DFT results

According to HISS, three-coordinated Ge defect (2 × Ge, 1 × O neighbors) near the interface of Ge(001) with SiO2 (0.6 Å into the Ge from interface 1, total charge 0, reaction: Ge• + HCl → Ge-Cl + H) (remark: one path at one site in one model; a route with other bond changes is lower; the released atom ends up bonded, not free; an end point may not be fully relaxed; may include a change elsewhere in the stack; more than one step, with one saddle converged; not checked against measurements) has an activation energy for the reverse reaction, Ea,r of 0.95 eV.
At the r²SCAN+rVV10 level, the band of the antisymmetric deformation of CH3 bonded to N (4 modes per cell) at the reacting site before the step O-H* + O-SiMe2(NMe2)* → (O)2SiMe2* + HNMe2 (earlier: SiMe2(NMe2)2 binds at O-H and loses NMe2 as HNMe2) on amorphous InGaZnO4 with 6.9 OH per nm² (1.2 nm² cell) (remark: such values missed their lab check in r2SCAN+rVV10; one small patch, and a learned potential made the glass) shows an intensity-weighted average harmonic wavenumber of 1483 cm⁻¹ and an ω_harm (D in place of H) of 1066 cm⁻¹.
According to RPBE, O vacancy in the vicinity of the a-SiO2/a-Al2O3 interface (0.9 Å into the amorphous SiO2 from interface 1, total charge 0, reaction: Si-Si + a free H atom → Si• + H-Si, or a bridge of H) (remark: one path at one site in one model; not checked against measurements) has an activation energy for the reverse reaction, Ea,r of 0.43 eV.
According to ωB97M-V with measured sublimation enthalpies, the reaction Cu(acac)2(g) + SiH(CH3)3(g) → Cu(s) + Si(CH3)3(OC(CH3)(CHC(CH3)(O)))(g) + Hacac(g) (Hacac: acetylacetone (enol), acac: acetylacetonate) (remark: this method missed its lab check) has an enthalpy change of the reaction at 298 K of -1.34 eV.
At the rev-vdW-DF2 level, the reaction Rh(acac)(cod)* → Rh(CH3C(O)CHC(CH2)O)(cod)* + H* on Rh(211) precovered with 5.6 Al per nm² (1.78 nm² cell, acac: acetylacetonate, cod: 1,5-cyclooctadiene) shows a C-H bond length in the transition state (breaking bond) of 1.47 Å, a modulus of the imaginary harmonic frequency of the transition structure on a rigid slab of 821 cm⁻¹, a Q_ads^TS (Bader, net) of -1.72 e and a change in forward activation energy on including zero-point energy of -0.16 eV.
According to r²SCAN, orthorhombic Pca2_1 Hf0.5Zr0.5O2 with Gd and Si on 12.5% and 6.25% of the cation sites and compensating V_O on 3.12% of the O sites (cell and ions relaxed to zero stress, single Hf13Zr13Gd4Si2O62 SQS cell) (remark: not checked against measurements; a more distorted form of the stress-free polar phase is lower) has an average ion-clamped dielectric constant ε∞ of 4.63.
According to PBEsol ΔSCF on r²SCAN+rVV10 geometries, a C atom (in C6H6N; bonded to H and 2 C, and to 2 Co of the surface) of the adsorbed product of the step aniline → NHPh* + H* (aniline dissociates at a bond to H) on clean Co(0001) (adsorbate coverage of 1.19 per nm²) (remark: not checked against measurements; the product may have lower forms) has a core-level C 1s binding-energy shift (relative to C bonded to H and 2 C in gaseous aniline, C-C 1.39 to 1.40 Å, after adding the adsorbate-free surface's work function) of -0.13 eV.
At the r²SCAN level, the He interstitial (He(i)) in WN (Pm-3m) (lowest-energy site, He coordinated by 6 N) shows a shortest He-N interatomic distance of 2.10 Å and a distance between the He atom and the closest N site of the perfect lattice of 2.05 Å.
At the r²SCAN on r²SCAN+rVV10 geometries level, a C atom (bonded to 3 H and C; one of 12 alike) of intact adsorbed Hf(OtBu)4 on clean Ru(0001) (adsorbate coverage of 0.63 per nm²) shows a Bader charge on C in the ground state of 0.02 e, a Bader atomic charge q(C) in the core-hole final state, hole charge counted of -1.11 e, an extra electrons in the adsorbate's Bader volumes with the core hole relative to the ground state (overestimate of charge transfer) of 0.49 and a range (max − min) of C 1s shifts over like atoms in the initial-state approximation of 0.86 eV.
At the B2GP-PLYP-D3(BJ)//ωB97X-D3(BJ) level, the gas-phase dissociative electron attachment e⁻ + PtCl2(PMe3) → PtCl(PMe3)⁻ + Cl (remark: not checked against measurements) shows a thermochemical threshold at 0 K of 0.98 eV.
According to r²SCAN+rVV10, the reaction Fe* + 2 HCl(g) + N2H4(g) → FeCl2(N2H4)(g) + H2(g) at the added Fe atom (originally bonded to 4 Fe) on Fe(110) + adatom (1.44 nm² slab cell) (remark: not checked against measurements) has an overall ΔE per removed atom of -1.36 eV.
According to HSE06-D3(BJ)//r²SCAN+rVV10, the ligand transfer F* + BCl3 → Cl* + BFCl2, which hands Cl to a top Mg atom (originally bonded to 5 F) on MgF2(110) facet (1.58 nm² slab cell) (remark: not checked against measurements; the ligand ends on another atom) has a reaction energy from the deepest bound state found to the separated products of 0.97 eV.
At the r²SCAN+rVV10 level, an unsupported 10-cation-layer (110) film of zinc-blende GaN (space group F-43m) (2×2 slab with H2O adsorbed on both sides, 6 per 57 Å² on each, indexed to a 4.5 × 4.5 × 4.5 Å cell) (remark: not checked against measurements) shows an E − E(bulk P63mc wurtzite + free H2O) at 0 K of -178.1 meV per cation and an energy of the crystal that it was cut from relative to the bulk wurtzite (P63mc) phase of 13.6 meV per cation.
According to r²SCAN molecular dynamics, one impact of a neutral 50 eV Ar atom on Si(100)-(2×1), with one H on each dimer atom (incident along the normal, aimed at a point 0.1 Å from the middle of the widest gap between the top atoms, on a line that passes 1.91 Å from Si 1.2 Å below the top and 0.15 Å from Si 2.5 Å below the top, slab at 0 K, depths below the host's highest atom, negative above it) (remark: the slab is thin for this impact; one trajectory, not a mean) has a projectile depth after 26.9 fs of 1.12 Å, a projectile depth after 29.2 fs of 1.34 Å, a projectile depth after 120.6 fs of 2.81 Å, a projectile depth after 246 fs of 3.40 Å, a projectile depth after 413.2 fs of 3.71 Å and a projectile depth after 538.6 fs of 3.19 Å.
At the HISS level, an O vacancy neighboring Y replacing Zr (VO–YZr) in ordered Hf0.5Zr0.5O2 (Pc) (at an O site coordinated by 1 Hf and 2 Zr (mean distance 2.11 Å), magnetic moment 1 μB in charge state +2 and 0 μB in charge state +1) (remark: the host itself traps this carrier about as well; this method missed its lab check) shows a double donor level (2+/+) above Ev of 0.87 eV and a double donor level (2+/+) below Ec of 5.62 eV.
According to r²SCAN ΔSCF on HSE06 geometries, a Si atom (bonded to 4 O at 1.61 to 1.62 Å; 3.6 Å from the defect's centre; 3.3 Å into the amorphous SiO2 from the other interface) at interstitial C (charge 0; 4.7 Å into the amorphous SiO2 from the interface) in a stack of SiO2 on 4H-SiC(11-20) (remark: atoms' shifts narrowly missed their lab check; one small model of the interface; the frozen core made Si's shifts 12% too large in test molecules; includes this model's interface dipole) has a Si 2p BE shift (reference: mean peak position inside defect-free 4H-SiC) of 2.55 eV.
At the r²SCAN level, an O atom (bonded to 3 In; to 4 In without the defect; 3.08 Å from the defect) at interstitial H (charge -1; as H on metal; nearest metals In at 1.8 Å, In at 2.3 Å, In at 2.4 Å, In at 3.6 Å and In at 3.7 Å) in amorphous In-Zn-O with In:Zn = 5:1 (remark: not checked against measurements; a learned potential made the glass; usually not the lowest form at this charge; includes a lasting rearrangement of the glass; without the cell's charged background, about 0.2 eV higher per unit of positive charge; with the core hole its sign may differ) shows an O 1s binding energy shift without final-state effects, relative to the O average in the defect-free film of -0.11 eV and an initial-state chemical shift of the O 1s XPS binding energy from the same atom's defect-free value of -0.04 eV.
According to r²SCAN+rVV10, Gd:HfO2 in the non-polar Pbcn phase, with Gd on 6.25% of cation sites and compensating V_O on 1.56% of O sites (on a (001) polar-phase template at -2% epitaxial strain, in its own energetically favored orientation, one Hf30Gd2O63 quasirandom configuration) has a cell volume divided by the number of cation sites of 36.00 Å³ and a mean in-plane stress (tensile positive) of -3.2 GPa.
At the LDA level, ML TiOI2 (structure type: NbOI2) (uniform polarization switching, lattice not relaxed along the path) (remark: not checked against measurements; rough, as the gap is nearly or fully closed; the gap closes away from the polar form, so it's sensitive to the k-mesh) shows a polarisation switching barrier of 1.42 meV per 8-atom cell.
According to r²SCAN+rVV10//rev-vdW-DF2, O transfer to the surface (MoOCl4* → MoCl4* + O*) on the Si-terminated (112) slab of tetragonal MoSi2 with a preadsorbed I layer of 5.6 atoms nm⁻² (slab cell with a surface area of 1.24 nm²) (remark: the same calculation in rev-vdW-DF2 missed its lab check on clean surfaces' barriers; the barrier may be too high, as the path starts above the reactants' lowest state; the surface itself rearranges; the layer rearranges into a higher form than its reference, and a lower one may exist; the search may have missed a lower arrangement of the layer; it binds differently on the clean surface; the clean surface's value is doubtful) has a transition-state energy relative to that on the clean surface, both referenced to the gas phase of 3.02 eV.
At the LDA level, Pbca-Hf0.5Zr0.5O2 (antipolar orthorhombic polymorph) (on a (011) polar-phase template at 0% epitaxial strain, in its own energetically favored orientation, one Hf16Zr16O64 quasirandom configuration) (remark: not checked against measurements) shows a pseudocubic lattice parameter, shortest axis of 4.971 Å, a bpc (apc ≤ bpc ≤ cpc) of 5.019 Å and a pseudocubic long-axis length of 5.198 Å.
According to HSE06, Ti replacing Zr neighboring Sc replacing Zr (TiZr–ScZr) in monoclinic ZrO2 (charge 0, spin 1/2, about C1 symmetry, nucleus: Zr with 7 O at 2.06 to 2.26 Å, 2.26 Å from the atom with the most spin) (remark: a lower, rearranged state exists) has a quadrupole interaction constant eQV_zz/h for zirconium-91 of -32.7 MHz, an EFG asymmetry parameter η of 0.63, a Voronoi spin population of the atom of -0.014 electrons, a PAW-sphere s spin population of the atom of -0.002 electrons, a PAW-sphere p spin population of the atom of -0.001 electrons and a d-orbital spin population in the atom's PAW sphere of -0.010 electrons.
According to r²SCAN on r²SCAN+rVV10 geometries, an F atom (bonded to Mo, and to Hf of the surface) of intact adsorbed MoF6 on monoclinic HfO2(-111) fluorinated to 18.3 F atoms/nm² (adsorbate coverage of 0.76 per nm²) (remark: the surface is metastable, as it has a lower form; a bond of the surface opens) has a Bader charge on F in the ground state of -0.65 e, a Bader atomic charge q(F) in the core-hole final state, hole charge counted of 0.00 e and an extra electrons in the adsorbate's Bader volumes with the core hole relative to the ground state (overestimate of charge transfer) of 0.08.
At the LDA level, the AbbA BccB → AbbA CaaC sliding transition in GaSe-type In2SeTe bilayers with Te faces at the interface (Se-In-In-Te below, Te-In-In-Se above) (stacking sequence read from the bottom up, capital letters denote anions) (remark: not checked against measurements) shows a shear DW energy (FK model) of 0.723 eV/nm, a line energy of a tensile domain wall in the Frenkel-Kontorova model of 1.194 eV/nm and a tensile soliton width (Frenkel-Kontorova model) of 5.16 nm.
At the r²SCAN level, a free-standing 0.65 nm thick (0001) film of Os (P6_3/mmc) (3 layers of atoms, upper face decorated with ordered chlorine adatoms (7.7 nm⁻²), J ∥ [11-20], T = 300 K, decomposed by projected weight in spheres around the atoms) (remark: the adsorbed atoms are so close that they probably repel and overlap) shows a fraction of the ballistic conductance carried by the adsorbed Cl atoms of 4.3 %, a relative contribution of atomic layer 1 from the top to the ballistic conductance of 36.1 %, a relative contribution of atomic layer 2 from the top to the ballistic conductance of 17.3 % and a relative contribution of atomic layer 3 from the top to the ballistic conductance of 42.3 %.
At the LAK with a full core hole on r²SCAN geometries level, an O atom (of a hydroxyl; neighbours Ga at 1.88 Å (which has 4 O), Ga at 1.93 Å (5 O); H at 0.973 Å; 0.97 Å from the defect) at interstitial H (charge +1; as a hydroxyl; nearest metals Ga at 2.5 Å, Ga at 2.6 Å, Ga at 2.7 Å, Zn at 2.9 Å and Ga at 2.9 Å) in amorphous Ga-Zn oxide (Ga:Zn = 2:1) (remark: such values missed their lab check; a learned potential made the glass; includes a lasting rearrangement of the glass) shows a change in oxygen K-edge X-ray absorption onset energy from that of the same atom without the defect of 1.38 eV and a centre-of-gravity shift of the O K-edge absorption spectrum with respect to the same atom in the defect-free cell of 0.75 eV.
At the r²SCAN level, a Ga atom (bonded to 4 O; 2.88 Å from the defect) at interstitial H (charge -1; as a hydroxyl; nearest metals Zn at 2.3 Å, Zn at 2.5 Å, Zn at 2.5 Å, Zn at 2.6 Å and Ga at 2.9 Å) in amorphous In-Ga-Zn oxide (In:Ga:Zn = 1:1:4) (remark: not checked against measurements; a learned potential made the glass; it may ionize in a larger cell; metals trap two of the electrons, and in HSE06 such forms are almost never as stable as charge +1; includes a lasting rearrangement of the glass; without the cell's charged background, about 0.2 eV higher per unit of positive charge; with the core hole its sign may differ) shows a Ga 1s binding energy shift without final-state effects, relative to the Ga average in the defect-free film of 0.05 eV and an initial-state chemical shift of the Ga 1s XPS binding energy from the same atom's defect-free value of -0.10 eV.
According to BEEF-vdW on rev-vdW-DF2 geometries, an ordered monolayer of the thiol C11H25NS (R-SH → RS* + ½ H2, R = 11-aminoundecyl) on clean Al(111) (grafting density 3.63 molecules/nm², 1 per simulation cell) (remark: not checked against measurements; a thicker slab binds a little more weakly) has a grafting energy per molecule from the vapour onto the ungrafted surface (favourable when negative) of -1.91 eV.
According to r²SCAN+rVV10 on rev-vdW-DF2 geometries, an ordered monolayer of the thiol C8H18S (R-SH → RS* + ½ H2, R = octyl) on clean Ni(111) (grafting density 4.81 molecules/nm², 1 per simulation cell) (remark: not checked against measurements; uncertain by about 0.2 μB) has a m_spin(coated FM slab) − m_spin(uncoated FM slab) of -0.6 μB per molecule.
According to r²SCAN on HSE06 geometries, Mg on Si's site next to interstitial Li in alpha-quartz SiO2 (P3221) (charge +1, spin 1, about C2 symmetry, nucleus: Li with 4 O at 1.89 to 2.04 Å and 1 Mg at 2.58 Å, part of the defect, 4.06 Å from the atom with the most spin) (remark: the ground state is unsure) has an a_iso(⁷Li) of -0.42 MHz, a lithium-7 axial hyperfine parameter (A∥ − a_iso)/2 of 0.28 MHz, a ⁷Li quadrupolar coupling constant CQ of -0.16 MHz and a Voronoi spin population of the atom of 0.001 electrons.
At the B3LYP-D4/C-PCM level, the aqueous cleavage of the Ti-N bond of Ti(OH)3-NHTi(OH)3 (a cluster model of the oxidised surface of a nitride of Ti) by OH⁻ (3 further explicit waters, etchant at 1 mol/L, hydrolysis) (remark: this method missed its lab check; the metal has fewer neighbors than in many solids, so may react far more easily than its film; the metal may hold too few waters; ωB97M-V's barriers on metals are below measured ones; forms with a further bridge, which can be much lower, were left out) shows a Gibbs free energy increase at 25 °C between the two points that define the ωB97M-V barrier of 10.9 kJ/mol.
According to r²SCAN ΔSCF on r²SCAN+rVV10 geometries, a C atom (bonded to 3 H and C; one of 2 alike) of intact adsorbed iPrOH on bare TiN(100) (coverage 0.86 per nm²) (remark: not checked against measurements; the hole is probably overscreened in this small cell) has a core-level C 1s binding-energy shift (relative to C bonded to 3 H and C in gaseous iPrOH, a mean over 2 such atoms, after adding the adsorbate-free surface's work function) of -1.51 eV and a final-state (screening) part of the C 1s shift (relative to C bonded to 3 H and C in gaseous iPrOH, a mean over 2 such atoms, after adding the adsorbate-free surface's work function) of -1.96 eV.